Simulation summary

r2SCAN gives rhombohedral Sc₂InGaO₆ (R3) a mixing energy relative to ScInO₃ and ScGaO₃ in the R32 structure of -1.956 meV/atom.